## GeSiO4 in No. 109, (110) face, 4.3 Å film
PBEsol+D3(BJ) results
calculated energy gap: 3.14 eV